Computed values

gaseous WCl6, name: tungsten hexachloride; PBE0-D3(BJ)//ωB97X-D3(BJ) (remark: not checked against measurements); vertical ionization energy 10.80 eV; adiabatic ionization energy 10.06 eV; vertical electron affinity 3.85 eV; adiabatic electron affinity 4.06 eV; anion vertical detachment energy 4.18 eV
hafnium zirconate [Cmmm], $\mathrm{Ta_{i}}$; DD-RSH-CAM (remark: a lower state may be missing; this method missed its lab check); highest stable charge 5 e
BHCl$_2$_ads on cobalt (0001); detailed balance with unit sticking on r²SCAN+rVV10//rev-vdW-DF2 (remark: the same calculation in rev-vdW-DF2 missed its lab check on binding energies); log10 of the desorption rate constant in s⁻¹ (200 °C) -2.9; log10 of the desorption rate constant in s⁻¹ (300 °C) 0.5; log10 of the desorption rate constant in s⁻¹ (400 °C) 2.9
aqueous conversion of [Y(H2PO4)(H2O)7]²⁺ (square antiprismatic, singlet, ligand bound by 1 phosphoryl O, protonated at phosphoryl O ×2) to [Y(H2PO4)(H2O)6]²⁺ (capped trigonal prismatic, singlet, ligand bound by 1 phosphoryl O, protonated at phosphoryl O ×2), balanced by liquid water; ligand, in any protonation state: phosphate; LC-ωPBE-D3(BJ)/SMD//B3LYP-D4 with no outer waters (remark: not checked against measurements); standard Gibbs energy change at 25 °C -2.1 kJ/mol
SiH(CH3)3 adsorbed on Ir(111) precovered with 11.6 F per nm², 1.03 nm² cell; r²SCAN+rVV10//rev-vdW-DF2 (remark: the same calculation in rev-vdW-DF2 missed its lab check on clean surfaces; an adsorbed state may be short-lived); adsorption energy (negative if bound) -2.63 eV
aqueous cleavage of the Ti-N bond of Ti(OOH)(OH)2-NHTi(OH)3 (a cluster model of titanium nitride in peroxide) by H3PO4, 3 additional explicit H₂O, etchant at 1 mol L⁻¹, path starting with binding of the new group at the metal center; r²SCAN-D4/SMD//B3LYP-D4 (remark: this method missed its lab check; the change with temperature is unreliable; the metal has fewer neighbors than in many solids, so may react far more easily than its film; the metal may hold too few waters; ωB97M-V's barriers on metals are below measured ones; forms with a further bridge, which can be much lower, were left out); log10 of the Eyring rate per bond in s⁻¹ (80 °C, 1 mol/L of etchant) 6.4; log10 of the Eyring rate per bond in s⁻¹ (160 °C, 1 mol/L of etchant) 6.1
gaseous Ir(NH2)2⁺, triplet, cation of: diamidoiridium; B2GP-PLYP-D3(BJ)//ωB97X-D3(BJ) (remark: the singlet is spin-contaminated, so the true gap is probably about twice this; a ground state's spin is unsure); electronic energy of the singlet relative to the triplet 0.16 eV
rutile TiO2 with 1 Mg for Ti and 1 O vacancy in 8 formula units, lowest arrangement found, (110) film clamped to the lattice of SnO2, space group P1, the ideal rutile cell's axes a ≤ b; DFT (PBEsol) (remark: not checked against measurements; for one orientation of the dopants; the cell is polar, so this may be a frozen ferroelectric's response; undoped rutile TiO2 comes out much too soft; includes local shifts around the defects); ionic polarization from formal charges 15.8 μC/cm²
amorphous Si$_2$N$_2$O surface terminated with 1.7 NH$_2$, 3.4 OH and 3.4 NH groups per nm², reaction O-H* + Ru(tmm)(CO)3 → O-Ru(CO)3(tmm·H)* (Ru(tmm)(CO)3 = tricarbonyl(trimethylenemethane)ruthenium), cell footprint 1.18 nm², gas pressure set to 10 Pa; transition-state theory on optB88-vdW//r²SCAN+rVV10 (remark: r2SCAN+rVV10 missed its lab check on sticking probabilities; its edge-sharing tetrahedra may be unusually reactive; one patch of a glass that a learned potential made; the slab has a lower form); Arrhenius activation energy of the reaction from the adsorbed state (250 °C) 0.93 eV; log10 of the rate constant of the reaction from the adsorbed state in s⁻¹ (250 °C) 3.5; log10 of the reverse rate constant in s⁻¹ (250 °C) 5.8; log10 of the forward rate per site in s⁻¹, ignoring the reverse reaction (250 °C) -2.3
NO/NbSi$_2$(10-12) adlayer system with Si termination, slab area 1.53 × 10⁻¹⁴ cm² per cell; optB88-vdW//rev-vdW-DF2 (remark: not checked against measurements; the surface itself rearranges; at best metastable in rev-vdW-DF2); mean adsorption energy per adsorbate (negative if bound) (0.7 per nm²) -2.86 eV; mean adsorption energy per adsorbate (negative if bound) (2.6 per nm²) -2.69 eV; mean adsorption energy per adsorbate (negative if bound) (7.2 per nm²) -2.47 eV; mean adsorption energy per adsorbate (negative if bound) (7.8 per nm²) -2.36 eV; mean adsorption energy per adsorbate (negative if bound) (9.8 per nm²) -2.19 eV; mean adsorption energy per adsorbate (negative if bound) (10.4 per nm²) -2.02 eV
zinc blende GaN with Ge on 18.8% of the cation sites and compensating vacancies on 6.25% of the cation sites, stress-free, one quasi-random Ga36Ge9N48 cell; HSE06 on r²SCAN+rVV10 geometries (remark: this method missed its lab check); calculated band gap (counting any defect levels) 2.05 eV
Gd,Ta-codoped polar orthorhombic ZrO$_2$ (Pca2₁) with 12.5% Gd and 12.5% Ta on the cation sites, at zero stress, single quasirandom Zr$_{24}$Gd$_4$Ta$_4$O$_{64}$ supercell without domain walls, tensor axes: 1 long axis, 3 along P (P = 0 in fluorite); HSE06 hybrid DFT (remark: not checked against measurements; uncertain, as one strain is very soft); piezoelectric constant d33 -4.3 pm/V; piezoelectric constant d31 -16.7 pm/V; piezoelectric constant d32 -2.1 pm/V; piezoelectric constant d15 -10.2 pm/V; piezoelectric constant d24 8.3 pm/V